## RbTl2UI6 (R3)
r²SCAN+U results
mean Bader atomic volume of rubidium: 30.9 Å³
mean Bader atomic volume of thallium: 35.3 Å³
mean Bader atomic volume of uranium: 24.7 Å³
mean Bader atomic volume of iodine: 56.3 Å³

## BaPt(BO₃)₂ (R3̄)
r2SCAN results
mean Bader atomic volume of barium: 24.6 Å³
mean Bader atomic volume of platinum: 12.4 Å³
mean Bader atomic volume of boron: 1.7 Å³
mean Bader atomic volume of oxygen: 14.1 Å³

## C₁₁H₁₀AgN₃O₃ (P2/c)
r²SCAN+rVV10 results
mean Bader atomic volume of silver: 20.7 Å³
mean Bader atomic volume of carbon: 9.7 Å³
mean Bader atomic volume of oxygen: 16.1 Å³
mean Bader atomic volume of nitrogen: 11.0 Å³
mean Bader atomic volume of hydrogen: 5.8 Å³

## HoCuSi (P63/mmc)
r2SCAN results
mean Bader atomic volume of holmium: 15.9 Å³
mean Bader atomic volume of copper: 16.5 Å³
mean Bader atomic volume of silicon: 22.1 Å³

## Rb2PoBr2Cl4 (I4/m)
r²SCAN+rVV10 results
mean Bader atomic volume of rubidium: 28.8 Å³
mean Bader atomic volume of polonium: 18.9 Å³
mean Bader atomic volume of bromine: 38.6 Å³
mean Bader atomic volume of chlorine: 33.1 Å³

## SnN₂Se₂ (C2/m)
r²SCAN+rVV10 results
mean Bader atomic volume of tin: 16.5 Å³
mean Bader atomic volume of nitrogen: 19.2 Å³
mean Bader atomic volume of selenium: 33.4 Å³

## FrSbO(OH)₄ (P1̄)
r2SCAN results
mean Bader atomic volume of francium: 39.5 Å³
mean Bader atomic volume of antimony: 9.0 Å³
mean Bader atomic volume of oxygen: 16.8 Å³
mean Bader atomic volume of hydrogen: 2.0 Å³

## Fe2NbSn (Fm-3m)
r2SCAN results
mean Bader atomic volume of iron: 13.3 Å³
mean Bader atomic volume of niobium: 14.7 Å³
mean Bader atomic volume of tin: 18.2 Å³

## Li₅Ni₃Mn₂O₁₀ (P1̄)
r²SCAN+U results
mean Bader atomic volume of lithium: 2.8 Å³
mean Bader atomic volume of nickel: 8.0 Å³
mean Bader atomic volume of manganese: 6.6 Å³
mean Bader atomic volume of oxygen: 11.8 Å³

## Pa₉O₂N₁₄ (P3̄)
r2SCAN results
mean Bader atomic volume of protactinium: 16.3 Å³
mean Bader atomic volume of oxygen: 10.8 Å³
mean Bader atomic volume of nitrogen: 13.6 Å³

## Rb₂La₂USe₆ (C2/m)
r²SCAN+rVV10 results
mean Bader atomic volume of rubidium: 29.9 Å³
mean Bader atomic volume of lanthanum: 22.4 Å³
mean Bader atomic volume of uranium: 21.1 Å³
mean Bader atomic volume of selenium: 40.9 Å³

## KIn₄I₅ (I4/m)
r²SCAN+rVV10 results
mean Bader atomic volume of potassium: 22.4 Å³
mean Bader atomic volume of indium: 32.5 Å³
mean Bader atomic volume of iodine: 52.2 Å³

## YAuAl₂ (Cmcm)
r2SCAN results
mean Bader atomic volume of yttrium: 15.8 Å³
mean Bader atomic volume of gold: 33.5 Å³
mean Bader atomic volume of aluminum: 13.9 Å³

## Sr₂Pt₂Zn₃ (C2/m)
r2SCAN results
mean Bader atomic volume of strontium: 20.0 Å³
mean Bader atomic volume of platinum: 27.8 Å³
mean Bader atomic volume of zinc: 18.7 Å³

## NaBaAsS₃ (P2₁/c)
r²SCAN+rVV10 results
mean Bader atomic volume of sodium: 10.1 Å³
mean Bader atomic volume of barium: 26.5 Å³
mean Bader atomic volume of arsenic: 21.2 Å³
mean Bader atomic volume of sulfur: 32.5 Å³

## Ag4Al3 (P-1)
r2SCAN results
mean Bader atomic volume of silver: 19.4 Å³
mean Bader atomic volume of aluminum: 12.4 Å³

## C₁₁H₁₈INO (P1̄)
r²SCAN+rVV10 results
mean Bader atomic volume of carbon: 9.7 Å³
mean Bader atomic volume of hydrogen: 5.9 Å³
mean Bader atomic volume of oxygen: 16.6 Å³
mean Bader atomic volume of nitrogen: 8.6 Å³
mean Bader atomic volume of iodine: 52.5 Å³

## YCo₃Ni₂ (P6/mmm)
r2SCAN results
mean Bader atomic volume of yttrium: 14.1 Å³
mean Bader atomic volume of cobalt: 13.7 Å³
mean Bader atomic volume of nickel: 13.3 Å³

## HfNbRu₂ (Pmma)
r2SCAN results
mean Bader atomic volume of hafnium: 12.6 Å³
mean Bader atomic volume of niobium: 13.6 Å³
mean Bader atomic volume of ruthenium: 19.5 Å³

## Ir5Pt (P4/mmm)
r2SCAN results
mean Bader atomic volume of iridium: 14.3 Å³
mean Bader atomic volume of platinum: 15.1 Å³

## Fr₂Ga₂As₂O (C2/m)
r²SCAN+rVV10 results
mean Bader atomic volume of francium: 38.4 Å³
mean Bader atomic volume of gallium: 14.8 Å³
mean Bader atomic volume of arsenic: 32.7 Å³
mean Bader atomic volume of oxygen: 16.7 Å³

## SrB₂Br₈ (C2/c)
r²SCAN+rVV10 results
mean Bader atomic volume of strontium: 19.2 Å³
mean Bader atomic volume of boron: 4.5 Å³
mean Bader atomic volume of bromine: 36.9 Å³

## Ir₂MoGa (P4/mmm)
r2SCAN results
mean Bader atomic volume of iridium: 17.3 Å³
mean Bader atomic volume of molybdenum: 12.5 Å³
mean Bader atomic volume of gallium: 9.9 Å³

## MgTaIr₂ (Pmmm)
r2SCAN results
mean Bader atomic volume of magnesium: 5.0 Å³
mean Bader atomic volume of tantalum: 12.2 Å³
mean Bader atomic volume of iridium: 22.4 Å³